First-principles data

reaction MoOCl4 + CH3C(O)OH → MoO(CH3C(O)O)Cl3 + HCl in the gas phase
functional: ωB97X-D3(BJ)
Mo–Cl interatomic distance for the bond that reacts in the first reactant: 2.27 Å
first-reactant Mayer bond order for the Mo–Cl bond that undergoes reaction: 1.09
q(Mo) (Hirshfeld, reactant 1): 0.82 e
second reactant's reacting H–O bond length: 0.97 Å
Mayer bond index for the H-O bond that reacts in the second reactant: 0.95

the gas-phase protolysis Mo((CH3)3CN)2Cl2 + HCOOH → Mo((CH3)3CN)2(HCOO)Cl + HCl
functional: ωB97X-D3(BJ)
Mo–Cl interatomic distance for the bond that reacts in the first reactant: 2.29 Å
first-reactant Mayer bond order for the Mo–Cl bond that undergoes reaction: 0.93
q(Mo) (Hirshfeld, reactant 1): 0.70 e
second reactant's reacting H–O bond length: 0.97 Å
Mayer bond index for the H-O bond that reacts in the second reactant: 0.95